| compound | system | functional | remark | result |
|---|---|---|---|---|
| gas-phase reaction NiCl2(OH2) → NiCl2 + H2O | - | CCSD(T)//PBE0-D3(BJ) | the program warned about an electronic state | BDE at 298 K 92.1 kJ/mol |
| gas-phase reaction Ni(dmamp)2 → Ni(dmamp) + dmamp | dmamp: 1-dimethylamino-2-methyl-2-propoxo | ωB97M(2)//PBE0-D3(BJ) | not checked against measurements; a ground state's spin is unsure | BDE at 298 K 476.9 kJ/mol |
| the gas-phase reaction TiCl3(OH) → TiCl3 + OH | - | ωB97M-V//PBE0-D3(BJ) | not checked against measurements | BDE at 298 K 406.2 kJ/mol; ΔG (298 K, 1 bar) 365 kJ/mol; ΔG (500 K, 1 bar) 338 kJ/mol; ΔG (700 K, 1 bar) 311 kJ/mol |
| gas-phase reaction Sc(OEt)3 → Sc(OEt)2 + OEt | - | ωB97M-V//PBE0-D3(BJ) | not checked against measurements | BDE at 298 K 467.4 kJ/mol; ΔG (298 K, 1 bar) 420 kJ/mol; ΔG (500 K, 1 bar) 384 kJ/mol; ΔG (700 K, 1 bar) 348 kJ/mol |